Computed values

crystal  system  theory  result
AlN with dual cation substitution by Ga (16.7%) and La (16.7%) in the layered-hexagonal (h-BN-type) phase, layers held planar  stress-free, one quasi-random Al32Ga8La8N48 cell  r2SCAN+rVV10  effective number of nearest neighbors of Al 4.0; mean Al bond length 1.947 Å; effective number of nearest neighbors of Ga 3.7; mean Ga bond length 1.977 Å; effective number of nearest neighbors of La 4.5; mean La bond length 2.343 Å
planar-constrained layered hexagonal phase of AlN with 2.08% of the cations replaced by Si and 2.08% of the anions by C  stress-free, one quasi-random Al47SiCN47 cell  r2SCAN+rVV10  effective number of nearest neighbors of Al 4.7; mean Al bond length 1.946 Å; effective number of nearest neighbors of Si 4.2; mean Si bond length 1.844 Å; effective number of nearest neighbors of N 4.7; mean N bond length 1.944 Å